{"formula": "interstitial Al atom in hydrogenated amorphous carbon (a-C:H) containing 36 at.% H", "case": "q = 0, average of the lowest-energy sites of the cells", "xc": "HSE06 on r2SCAN geometries", "remark": "not checked against measurements; the glass is a bond-switching model; the glass settled further in some cells; an electronic state is unsure", "formation energy with μ_Al set to the energy of an isolated Al atom [eV]": -1.88}
{"formula": "BPSG with an atomic ratio B:P:Si = 3:2:14 (modeled as Si28B6P4O75)", "case": "one N2 molecule, lowest-energy site in one cell, centered 2.88 Å from the nearest atom of the pristine glass, shortest contact N–O 2.84 Å", "xc": "r2SCAN on r2SCAN+rVV10 geometries", "remark": "not checked against measurements; the glass is a bond-switching model", "ΔE_sol (free gas → dissolved state, negative if exothermic) [eV]": 0.00}
{"formula": "NiSi", "sg": "Pnma", "case": "Ni-site Pt (Pt_Ni), chemical-potential range limited by precipitation of the pure elements or by vacancies forming spontaneously, without other compounds as competing phases", "xc": "optB86b-vdW on r2SCAN geometries", "remark": "not checked against measurements", "solution energy of Pt under Ni-rich conditions, relative to bulk Pt [eV]": -0.17, "solution energy of Pt under Si-rich conditions, relative to bulk Pt [eV]": -1.15}
{"formula": "amorphous Si28B24N54C8H10 cell representing SiBCN with 8 at.% H", "case": "one H2 molecule, min.-energy site, 1 cell, d(center–nearest atom) = 2.82 Å in pristine glass, min. contact d(H···H) = 2.68 Å", "xc": "r2SCAN on r2SCAN+rVV10 geometries", "remark": "not checked against measurements; the glass is a bond-switching model; for the intact gas, which may also react with the glass", "ΔE_sol (free gas → dissolved state, negative if exothermic) [eV]": -0.07}
{"formula": "extra magnesium atom in amorphous SiOₓ where x = 1.5", "case": "charge state q = +2, electron chemical potential at midgap, average over the cells' most stable sites", "xc": "DD-PBE0 on r2SCAN geometries", "remark": "not checked against measurements; the glass is a bond-switching model; the glass settled further in some cells", "formation energy with μ_Mg set to the energy of an isolated Mg atom [eV]": 0.04}
{"formula": "H-free amorphous silicon oxycarbide with 9 at.% C (Si42C10O64 model)", "case": "one HCl molecule, lowest-energy site in one cell, centered 3.29 Å from the nearest atom of the pristine glass, shortest contact H–O 2.17 Å", "xc": "rev-vdW-DF2 on r2SCAN+rVV10 geometries", "remark": "not checked against measurements; the glass is a bond-switching model; for the intact gas, which may also react with the glass", "ΔE_sol (free gas → dissolved state, negative if exothermic) [eV]": -0.48}
{"formula": "an extra Ag atom in amorphous Ta50C25N25", "case": "relaxed from the largest voids, mean over sites", "xc": "RPBE on r2SCAN geometries", "remark": "not checked against measurements; a learned potential made the glass; the glass settled further at some sites", "formation energy with μ_Ag = E(bulk Ag) [eV]": 1.96}
{"formula": "single Ru impurity in hydrogenated a-SiC with 42% H", "case": "charge state q = +2, electron chemical potential at midgap, average over the cells' most stable sites", "xc": "HSE06 on r2SCAN geometries", "remark": "not checked against measurements; the glass is a bond-switching model", "formation energy with μ_Ru set to the energy of an isolated Ru atom [eV]": -1.58}
{"formula": "Mo2N", "sg": "I41/amd", "case": "interstitial Co", "xc": "DFT (r2SCAN)", "remark": "not checked against measurements; the host's order may not be its lowest; the perfect host can distort, which makes this less sure; a lower, rearranged form of the interstitial may be missing", "heat of solution of Co from bulk cobalt [eV]": 2.79}
{"formula": "TiSi2", "sg": "Cmcm", "case": "F interstitial (F_i), minimum-energy position, for HF decomposing to dissolved F and free H2", "xc": "RPBE on rescaled r2SCAN geometries", "remark": "not checked against measurements", "solution energy without ZPE correction [eV]": 3.44, "impurity solution energy after r2SCAN zero-point correction [eV]": 3.40}
{"formula": "organosilicate glass (SiCOH) with one methyl group to each Si (modelled as Si22C22O33H66)", "case": "one triplet O2 molecule, at one cell's lowest site, centred 2.47 Å from the nearest atom of the undisturbed glass, closest contact O to H 2.75 Å", "xc": "r2SCAN on r2SCAN+rVV10 geometries", "remark": "not checked against measurements; the glass is a bond-switching model; the search can miss sites where the gas takes an electron or reacts", "ΔE_sol (free gas → dissolved state, negative if exothermic) [eV]": -0.06}
{"formula": "added aluminum atom in densified amorphous SiO2", "case": "charge state q = +3, electron chemical potential at midgap, average over the cells' most stable sites", "xc": "DD-PBE0 on r2SCAN geometries", "remark": "not checked against measurements; the glass is a bond-switching model", "formation energy with μ_Al set to the energy of an isolated Al atom [eV]": -1.76}
{"formula": "a-SiO2 (1 OH per 6 Si, Si36O75H6 supercell)", "case": "one Ne atom, lowest-energy site in one cell, centered 3.01 Å from the nearest atom of the pristine glass, shortest contact Ne–H 3.01 Å", "xc": "r2SCAN on r2SCAN+rVV10 geometries", "remark": "not checked against measurements; the glass is a bond-switching model", "ΔE_sol (free gas → dissolved state, negative if exothermic) [eV]": -0.07}
{"formula": "an extra Cu atom in organosilicate glass (SiCOH) with CH2 as a quarter of its bridges", "case": "charge -1, Fermi level at mid-gap, mean over cells' lowest sites", "xc": "DFT (r2SCAN)", "remark": "not checked against measurements; the glass is a bond-switching model", "formation energy with μ_Cu = E(bulk Cu) [eV]": 3.21, "formation energy with μ_Cu set to the energy of an isolated Cu atom [eV]": -0.69}
{"formula": "AlTiN2", "sg": "I4_1/amd", "case": "oxygen trapped by the titanium vacancy, O next to 1 N and 1 Al, one Al atom moved from its own site to a site of Ti, host N displaced off the lattice sites, including the vacancy's formation, O taken from O2 gas, removed Ti referred to the pure element", "xc": "DFT (r2SCAN)", "remark": "not checked against measurements; a site further from the vacancy may bind it more", "solution energy without ZPE correction [eV]": 2.79, "dissolution energy including zero-point vibrational energy [eV]": 2.84}
{"formula": "an extra Ir atom in hydrogenated amorphous silicon nitride (SiN:H) with 20% H", "case": "charge +2, Fermi level at mid-gap, mean over cells' lowest sites", "xc": "HSE06 on r2SCAN geometries", "remark": "not checked against measurements; the glass is a bond-switching model; charge or spin leaves the guest in some cells; the glass settled further in some cells; this method may prefer other sites", "formation energy with μ_Ir set to the energy of an isolated Ir atom [eV]": -2.60}
{"formula": "Pt", "sg": "Fm-3m", "case": "C interstitial (C_i), C at the most stable site, with 4 Pt neighbors, diamond reference", "xc": "RPBE on rescaled r2SCAN geometries", "remark": "the same calculation in r2SCAN missed its lab check on heats of solution; run without spin, though r2SCAN would give the crystal moments", "solution energy without ZPE correction [eV]": 1.51}
{"formula": "single La impurity in hydrogenated a-SiC with 42% H", "case": "charge state q = +2, electron chemical potential at midgap, average over the cells' most stable sites", "xc": "HSE06 on r2SCAN geometries", "remark": "not checked against measurements; the glass is a bond-switching model; charge or spin leaves the guest in some cells", "formation energy with μ_La set to the energy of an isolated La atom [eV]": -2.00}
{"formula": "interstitially incorporated Cu in amorphous Si2N2O", "case": "charge state q = +1, electron chemical potential at midgap, average over the cells' most stable sites", "xc": "HSE06 on r2SCAN geometries", "remark": "not checked against measurements; a learned potential made the glass; the guest binds to a flaw of the glass in some cells", "formation energy with μ_Cu set to the energy of an isolated Cu atom [eV]": -1.85}
{"formula": "an extra Rh atom in hydrogenated amorphous silicon nitride (SiN:H) with 20% H", "case": "charge +1, Fermi level at mid-gap, mean over cells' lowest sites", "xc": "PBEsol on r2SCAN geometries", "remark": "not checked against measurements; the glass is a bond-switching model; the glass settled further in some cells", "formation energy with μ_Rh = E(bulk Rh) [eV]": 1.61, "formation energy with μ_Rh set to the energy of an isolated Rh atom [eV]": -5.06}
{"formula": "interstitially incorporated Sb in amorphous SiO2", "case": "charge state q = +1, electron chemical potential at midgap, average over the cells' most stable sites", "xc": "PBEsol on r2SCAN geometries", "remark": "not checked against measurements; a learned potential made the glass", "formation energy with μ_Sb = E(bulk Sb) [eV]": 3.20, "formation energy with μ_Sb set to the energy of an isolated Sb atom [eV]": 0.10}
{"formula": "TaC", "sg": "Fm-3m", "case": "Ta-site Co (Co_Ta)", "xc": "RPBE on r2SCAN geometries", "remark": "not checked against measurements", "Co impurity formation energy, referenced to bulk Co and bulk Ta [eV]": 3.24}
{"formula": "interstitially incorporated La in amorphous Si3N4", "case": "charge state q = +1, electron chemical potential at midgap, average over the cells' most stable sites", "xc": "HSE06 on r2SCAN geometries", "remark": "not checked against measurements; a learned potential made the glass; the guest binds to a flaw of the glass in some cells", "formation energy with μ_La set to the energy of an isolated La atom [eV]": -6.12}
{"formula": "normal-density amorphous SiO2 generated by bond switching", "case": "one N2 molecule, lowest-energy site in one cell, centered 3.06 Å from the nearest atom of the pristine glass, shortest contact N–O 2.94 Å", "xc": "PBE0-D3(BJ) on r2SCAN+rVV10 geometries", "remark": "not checked against measurements; the glass is a bond-switching model", "ΔE_sol (free gas → dissolved state, negative if exothermic) [eV]": -0.24}